DFT results

An O atom (bonded to 2 In and 1 Ga; 2.71 Å from the defect) at an O vacancy (charge 0; the missing O was bonded to 4 In; nearest metals In at 1.7 Å, In at 1.9 Å, In at 2.3 Å, In at 2.4 Å and Ga at 3.5 Å) in amorphous InGaO_x (In/Ga = 2/1) was studied in HSE06 on r2SCAN geometries (remark: such values missed their lab check; a learned potential made the glass; it may ionize in a larger cell), where its quadrupole coupling C_Q of ¹⁷O equals 5.41 MHz.
Within r2SCAN, an O atom (bonded to 2 In and 2 Zn at 1.94 to 2.19 Å) in amorphous InZnO_x (In/Zn = 1/5) (non-defective cell, melt-quench realization 3) (remark: such values missed their lab check; a learned potential made the glass) is found to have a quadrupole coupling C_Q of ¹⁷O of 2.19 MHz and a field-gradient asymmetry η of 0.72.
Within LAK on r2SCAN geometries, an O atom (bonded to 2 Ga; 3.54 Å from the defect) at an O vacancy holding two H (charge +2; as one H on metal and a hydroxyl; the missing O was bonded to 2 Ga and 1 Zn; nearest metals Ga at 1.8 Å, Ga at 1.9 Å, Zn at 3.2 Å, Ga at 3.4 Å and Ga at 3.5 Å) in amorphous GaZnO_x (Ga/Zn = 2/1) (remark: such values missed their lab check; a learned potential made the glass) is found to have a quadrupole coupling C_Q of ¹⁷O of -4.49 MHz.
An O atom (bonded to 3 Ga at 1.83 to 1.92 Å) (the lower in coupling of 2 such) in amorphous form of Ga<sub>2</sub>O<sub>3</sub> (non-defective cell, melt-quench realization 5) was studied in HSE06 on r2SCAN geometries (remark: such values missed their lab check; a learned potential made the glass), where its quadrupole coupling C_Q of ¹⁷O equals 6.35 MHz.
Within r2SCAN, an O atom (bonded to 1 In, 2 Ga and 1 Zn; 2.99 Å from the defect) at an O vacancy holding one H (charge -1; as H on metal; the missing O was bonded to 1 In, 1 Ga and 1 Zn; nearest metals Ga at 1.7 Å, Zn at 1.7 Å, In at 2.4 Å, Ga at 2.6 Å and In at 2.9 Å) in amorphous form of InGaZnO<sub>4</sub> (remark: such values missed their lab check; a learned potential made the glass; it may ionize in a larger cell; metals trap two of the electrons, and in HSE06 such forms are almost never as stable as charge +1) is found to have a quadrupole coupling C_Q of ¹⁷O of 2.37 MHz and a field-gradient asymmetry η of 0.84.
Within r2SCAN, an O atom (bonded to 2 In and 2 Zn; 3.24 Å from the defect) at an O vacancy holding one H (charge -1; as H on metal; the missing O was bonded to 4 Zn; nearest metals Zn at 1.7 Å, Zn at 1.7 Å, Zn at 1.9 Å, Zn at 2.3 Å and Zn at 3.2 Å) in amorphous InZnO_x (In/Zn = 1/2) (remark: such values missed their lab check; a learned potential made the glass; it may ionize in a larger cell; metals trap two of the electrons, and in HSE06 such forms are almost never as stable as charge +1) is found to have a quadrupole coupling C_Q of ¹⁷O of 3.20 MHz and a field-gradient asymmetry η of 0.15.
Within LAK on r2SCAN geometries, an O atom (bonded to 2 In and 2 Zn; 3.97 Å from the defect) at interstitial H (charge +1; as a hydroxyl; nearest metals Zn at 2.4 Å, In at 2.5 Å, In at 2.6 Å, In at 2.7 Å and Zn at 2.8 Å) in amorphous In-Zn oxide (In:Zn = 2:1) (remark: such values missed their lab check; a learned potential made the glass) is found to have a quadrupole coupling C_Q of ¹⁷O of 2.28 MHz.
An O atom (bonded to 2 In and 1 Ga at 1.84 to 2.12 Å) in amorphous InGaO_x (In/Ga = 1/1) (non-defective cell, melt-quench realization 6) was studied in r2SCAN (remark: such values missed their lab check; a learned potential made the glass), where its quadrupole coupling C_Q of ¹⁷O equals 5.20 MHz and its field-gradient asymmetry η equals 0.39.
Within HSE06 on r2SCAN geometries, an O atom (bonded to 3 In; 3.46 Å from the defect) at an O vacancy holding one H (charge -1; as H on metal; the missing O was bonded to 3 In; nearest metals In at 1.7 Å, In at 1.9 Å, In at 2.3 Å, Zn at 3.0 Å and In at 3.8 Å) in amorphous InZnO_x (In/Zn = 5/1) (remark: such values missed their lab check; a learned potential made the glass; it may ionize in a larger cell; metals trap two of the electrons, and in HSE06 such forms are almost never as stable as charge +1) is found to have a quadrupole coupling C_Q of ¹⁷O of 5.54 MHz.
An O atom (bonded to 1 In, 1 Ga and 1 Zn; 1.76 Å from the defect) at interstitial H (charge -1; as a hydroxyl; nearest metals Zn at 2.4 Å, Ga at 2.4 Å, In at 2.6 Å, In at 2.8 Å and Zn at 3.0 Å) in amorphous In-Ga-Zn-O (In:Ga:Zn = 2:1:3) was studied in HSE06 on r2SCAN geometries (remark: such values missed their lab check; a learned potential made the glass; metals trap two of the electrons, and in HSE06 such forms are almost never as stable as charge +1), where its quadrupole coupling C_Q of ¹⁷O equals 4.08 MHz.
Within r2SCAN, an O atom (bonded to 2 Ga; to 3 Ga without the defect; 3.03 Å from the defect) at interstitial H (charge +1; as a hydroxyl; nearest metals Ga at 2.4 Å, Ga at 2.5 Å, Ga at 2.9 Å, Ga at 3.0 Å and Ga at 3.0 Å) in amorphous GaZnO_x (Ga/Zn = 5/1) (remark: such values missed their lab check; a learned potential made the glass) is found to have a quadrupole coupling C_Q of ¹⁷O of 5.31 MHz and a field-gradient asymmetry η of 0.70.
An O atom (bonded to 2 In, 1 Ga and 1 Zn at 1.82 to 2.19 Å) in amorphous In-Ga-Zn-O (In:Ga:Zn = 5:1:6) (non-defective cell, melt-quench realization 7) was studied in HSE06 on r2SCAN geometries (remark: such values missed their lab check; a learned potential made the glass; the sign means little, as η is near 1), where its quadrupole coupling C_Q of ¹⁷O equals -2.23 MHz.
An O atom (bonded to 1 In, 1 Ga and 2 Zn at 1.86 to 2.25 Å) in amorphous In-Ga-Zn-O (In:Ga:Zn = 1:1:4) (non-defective cell, melt-quench realization 5) was studied in r2SCAN (remark: such values missed their lab check; a learned potential made the glass; the sign means little, as η is near 1), where its quadrupole coupling C_Q of ¹⁷O equals 1.61 MHz and its field-gradient asymmetry η equals 0.95.
An O atom (bonded to 3 Ga; 3.75 Å from the defect) at interstitial H (charge -1; as a hydroxyl; nearest metals Ga at 2.4 Å, Ga at 2.6 Å, In at 2.7 Å, Ga at 2.9 Å and In at 2.9 Å) in amorphous In-Ga oxide (In:Ga = 1:2) was studied in HSE06 on r2SCAN geometries (remark: such values missed their lab check; a learned potential made the glass; metals trap two of the electrons, and in HSE06 such forms are almost never as stable as charge +1; includes a lasting rearrangement of the glass), where its quadrupole coupling C_Q of ¹⁷O equals 7.29 MHz.
An O atom (bonded to 1 In and 3 Zn; 2.82 Å from the defect) at an O vacancy holding one H (charge +1; as H on metal; the missing O was bonded to 1 Ga and 3 Zn; nearest metals Zn at 1.6 Å, Ga at 2.3 Å, Zn at 2.5 Å, Ga at 3.0 Å and Zn at 3.2 Å) in amorphous In-Ga-Zn-O (In:Ga:Zn = 1:3:6) was studied in LAK on r2SCAN geometries (remark: such values missed their lab check; a learned potential made the glass), where its quadrupole coupling C_Q of ¹⁷O equals -2.34 MHz.
An O atom (bonded to 3 Ga; 2.59 Å from the defect) at an O vacancy holding one H (charge +1; as H on metal; the missing O was bonded to 2 Ga and 1 Zn; nearest metals Ga at 1.7 Å, Ga at 2.2 Å, Zn at 2.7 Å, Ga at 2.9 Å and Ga at 3.5 Å) in amorphous In-Ga-Zn-O (In:Ga:Zn = 1:4:1) was studied in HSE06 on r2SCAN geometries (remark: such values missed their lab check; a learned potential made the glass), where its quadrupole coupling C_Q of ¹⁷O equals 4.67 MHz.
Within r2SCAN, an O atom (bonded to 1 Ga and 2 Zn; 1.61 Å from the defect) at interstitial H (charge +1; as a hydroxyl; nearest metals Ga at 2.4 Å, Zn at 2.4 Å, Zn at 2.5 Å, Ga at 2.6 Å and Zn at 2.7 Å) in amorphous GaZnO_x (Ga/Zn = 1/5) (remark: such values missed their lab check; a learned potential made the glass) is found to have a quadrupole coupling C_Q of ¹⁷O of 3.47 MHz and a field-gradient asymmetry η of 0.46.
Within LAK on r2SCAN geometries, an O atom (bonded to 1 In, 1 Ga and 2 Zn; 3.49 Å from the defect) at an O vacancy with one H 3.4 Å away (charge -1; as H on metal; the missing O was bonded to 1 Ga and 3 Zn; the metals nearest to the vacant site are Zn at 1.5 Å, Ga at 1.6 Å, Zn at 2.8 Å, Zn at 3.3 Å and Zn at 3.4 Å) in amorphous In-Ga-Zn oxide (In:Ga:Zn = 1:1:2) (remark: such values missed their lab check; a learned potential made the glass; metals trap two of the electrons, and in HSE06 such forms are almost never as stable as charge +1) is found to have a quadrupole coupling C_Q of ¹⁷O of 2.03 MHz.
An O atom (bonded to 2 In and 2 Zn; 3.53 Å from the defect) at an O vacancy with one H 2.1 Å away (charge -1; as H on metal; the missing O was bonded to 3 In and 1 Zn; the metals nearest to the vacant site are In at 1.6 Å, In at 1.8 Å, Zn at 2.4 Å, In at 2.8 Å and In at 3.5 Å) in amorphous In-Ga-Zn oxide (In:Ga:Zn = 10:1:1) was studied in LAK on r2SCAN geometries (remark: such values missed their lab check; a learned potential made the glass; it may ionize in a larger cell; metals trap two of the electrons, and in HSE06 such forms are almost never as stable as charge +1), where its quadrupole coupling C_Q of ¹⁷O equals 1.10 MHz.
Within HSE06 on r2SCAN geometries, an O atom (bonded to 3 In at 2.04 to 2.07 Å) in amorphous In-Ga-Zn oxide (In:Ga:Zn = 2:1:2) (defect-free, quenched sample 5) (remark: such values missed their lab check; a learned potential made the glass) is found to have a quadrupole coupling C_Q of ¹⁷O of 4.78 MHz.
An O atom (bonded to 1 Ga and 3 Zn; 3.46 Å from the defect) at an O vacancy with one H 2.2 Å away (charge -1; as H on metal; the missing O was bonded to 1 Ga and 3 Zn; the metals nearest to the vacant site are Ga at 1.5 Å, Zn at 1.7 Å, Zn at 1.8 Å, Zn at 2.0 Å and Ga at 3.3 Å) in amorphous Ga-Zn oxide (Ga:Zn = 1:1) was studied in LAK on r2SCAN geometries (remark: such values missed their lab check; a learned potential made the glass; metals trap two of the electrons), where its quadrupole coupling C_Q of ¹⁷O equals -2.89 MHz.
An O atom (bonded to 2 In, 1 Ga and 1 Zn; 2.88 Å from the defect) at interstitial H (charge -1; as a hydroxyl; nearest metals Zn at 2.5 Å, Ga at 2.7 Å, In at 2.7 Å, Zn at 2.7 Å and In at 2.9 Å) in amorphous In-Ga-Zn-O (In:Ga:Zn = 3:1:1) was studied in r2SCAN (remark: such values missed their lab check; a learned potential made the glass; it may ionize in a larger cell; metals trap two of the electrons, and in HSE06 such forms are almost never as stable as charge +1), where its quadrupole coupling C_Q of ¹⁷O equals -2.52 MHz and its field-gradient asymmetry η equals 0.30.
Within r2SCAN, an O atom (bonded to 1 Ga and 3 Zn; 2.87 Å from the defect) at interstitial H (charge +1; as a hydroxyl; nearest metals Zn at 2.3 Å, Zn at 2.4 Å, Zn at 2.6 Å, In at 2.8 Å and Zn at 3.0 Å) in amorphous In-Ga-Zn-O (In:Ga:Zn = 5:1:3) (remark: such values missed their lab check; a learned potential made the glass) is found to have a quadrupole coupling C_Q of ¹⁷O of -1.78 MHz and a field-gradient asymmetry η of 0.83.
An O atom (bonded to 3 In and 1 Ga at 1.87 to 2.32 Å) in amorphous In-Ga-Zn-O (In:Ga:Zn = 3:2:1) (non-defective cell, melt-quench realization 7) was studied in HSE06 on r2SCAN geometries (remark: such values missed their lab check; a learned potential made the glass), where its quadrupole coupling C_Q of ¹⁷O equals 4.50 MHz.
An O atom (bonded to 2 In and 1 Ga; 3.11 Å from the defect) at an O vacancy (charge +2; the missing O was bonded to 2 In and 2 Ga; nearest metals Ga at 2.1 Å, In at 2.3 Å, Ga at 2.4 Å, In at 2.7 Å and Ga at 3.3 Å) in amorphous In-Ga-Zn-O (In:Ga:Zn = 2:3:1) was studied in r2SCAN (remark: such values missed their lab check; a learned potential made the glass), where its quadrupole coupling C_Q of ¹⁷O equals -4.50 MHz and its field-gradient asymmetry η equals 0.75.
An O atom (bonded to 2 Ga and 1 Zn; 3.41 Å from the defect) at interstitial H (charge +1; as a hydroxyl; nearest metals Zn at 2.4 Å, Ga at 2.4 Å, Zn at 2.5 Å, Zn at 2.7 Å and Ga at 2.9 Å) in amorphous Ga-Zn oxide (Ga:Zn = 1:2) was studied in LAK on r2SCAN geometries (remark: such values missed their lab check; a learned potential made the glass), where its quadrupole coupling C_Q of ¹⁷O equals 5.22 MHz.
Within HSE06 on r2SCAN geometries, an O atom (bonded to 2 Ga and 1 Zn; 3.46 Å from the defect) at interstitial H (charge +1; as a hydroxyl; nearest metals Ga at 2.5 Å, Ga at 2.5 Å, Ga at 3.3 Å, Zn at 3.4 Å and Ga at 3.5 Å) in amorphous In-Ga-Zn oxide (In:Ga:Zn = 1:3:2) (remark: such values missed their lab check; a learned potential made the glass) is found to have a quadrupole coupling C_Q of ¹⁷O of 5.72 MHz.